{"compound": "orthorhombic perovskite praseodymium cobaltite", "experiment": "density 7.575 g/cm³ (perovskite, from unit-cell volume)", "method": "DFT-PBE", "ρ_calc [g/cm3]": 7.33, "decomposition energy ΔEd (compound minus competing phases) [meV per atom]": 6}
{"compound": "BaAgPb", "space_group": "P6_3/mmc", "method": "DFT-r2SCAN", "ρ_calc [g/cm3]": 7.47, "decomposition energy ΔEd (compound minus competing phases) [meV per atom]": 60, "crystal binding energy relative to isolated atoms [eV per atom]": 3.04, "electronic DOS g(EF) [per eV per atom]": 0.57}
{"compound": "MgTiTe2", "space_group": "P-3m1", "method": "DFT-r2SCAN", "ρ_calc [g/cm3]": 5.36, "decomposition energy ΔEd (compound minus competing phases) [meV per atom]": 90, "crystal binding energy relative to isolated atoms [eV per atom]": 3.58}
{"compound": "SrPtSn3", "space_group": "I4mm", "method": "DFT-PBE", "ρ_calc [g/cm3]": 7.86, "decomposition energy ΔEd (compound minus competing phases) [meV per atom]": -19, "crystal binding energy relative to isolated atoms [eV per atom]": 3.93, "electronic DOS g(EF) [per eV per atom]": 0.36}
{"compound": "HfWCo", "space_group": "Imma", "system": "NSP calculation", "method": "DFT-r2SCAN", "ρ_calc [g/cm3]": 14.82, "crystal binding energy relative to isolated atoms [eV per atom]": 6.42, "electronic DOS g(EF) [per eV per atom]": 1.11}
{"compound": "NiIr2", "space_group": "P4/mmm", "method": "DFT-r2SCAN", "ρ_calc [g/cm3]": 18.73, "crystal binding energy relative to isolated atoms [eV per atom]": 6.29, "electronic DOS g(EF) [per eV per atom]": 1.00}
{"compound": "Mg4PtAu", "space_group": "I4/mcm", "method": "DFT-PBE", "ρ_calc [g/cm3]": 6.73, "crystal binding energy relative to isolated atoms [eV per atom]": 2.97, "electronic DOS g(EF) [per eV per atom]": 0.41}
{"compound": "squaric acid (C4H2O4)", "method": "r2SCAN+rVV10", "ρ_calc [g/cm3]": 2.03, "decomposition energy ΔEd (compound minus competing phases) [meV per atom]": 303, "crystal binding energy relative to isolated atoms [eV per atom]": 5.33}
{"compound": "K2NiF4-type Sr2VO4", "method": "r2SCAN+U", "ρ_calc [g/cm3]": 5.14, "decomposition energy ΔEd (compound minus competing phases) [meV per atom]": -20}
{"compound": "Ba2CoRuO6", "space_group": "I4/mmm", "method": "DFT-r2SCAN", "ρ_calc [g/cm3]": 6.84, "decomposition energy ΔEd (compound minus competing phases) [meV per atom]": 47, "crystal binding energy relative to isolated atoms [eV per atom]": 5.26}
{"compound": "KEuPdO3", "space_group": "C2/m", "method": "DFT-r2SCAN", "ρ_calc [g/cm3]": 6.28, "decomposition energy ΔEd (compound minus competing phases) [meV per atom]": -4, "crystal binding energy relative to isolated atoms [eV per atom]": 4.55}
{"compound": "BaPa2O6", "space_group": "Immm", "method": "DFT-r2SCAN", "ρ_calc [g/cm3]": 8.95, "decomposition energy ΔEd (compound minus competing phases) [meV per atom]": 82, "crystal binding energy relative to isolated atoms [eV per atom]": 7.25}
{"compound": "HgBr4", "space_group": "I4/m", "method": "r2SCAN+D4", "ρ_calc [g/cm3]": 5.60, "decomposition energy ΔEd (compound minus competing phases) [meV per atom]": 266, "electronic DOS g(EF) [per eV per atom]": 0.43}
{"compound": "Sc3SnB", "space_group": "Pm-3m", "method": "DFT-PBE", "ρ_calc [g/cm3]": 4.36, "crystal binding energy relative to isolated atoms [eV per atom]": 4.97, "electronic DOS g(EF) [per eV per atom]": 0.29}
{"compound": "altaite (lead telluride)", "experiment": "density 8.27 g/cm³ (halite type, X-ray density), cohesive energy 465 kJ/mol, or 2.41 eV per atom (heats of formation)", "method": "DFT-r2SCAN", "ρ_calc [g/cm3]": 7.96, "decomposition energy ΔEd (compound minus competing phases) [meV per atom]": -297, "crystal binding energy relative to isolated atoms [eV per atom]": 3.05}
{"compound": "KAgMnF7", "space_group": "R3", "method": "r2SCAN+U", "ρ_calc [g/cm3]": 4.01, "decomposition energy ΔEd (compound minus competing phases) [meV per atom]": 146}